Simulation summary

## clean (0001) surface of β-Si₃N₄, Zn atom (in C2H5Zn; bonded to C, and to 3 N and Si of the surface) of reacted ZnEt2 (split into C2H5Zn (on N and Si) and C2H5 (on Si)), coverage 0.67 × 10¹⁴ cm⁻²
r2SCAN ΔSCF on r2SCAN+rVV10 geometries results
remark: not checked against measurements; the surface is metastable, as it has a lower form; other products may be lower
initial-state part of the Zn 2p3/2 shift (relative to Zn bonded to 2 C in gaseous ZnEt2): 1.30 eV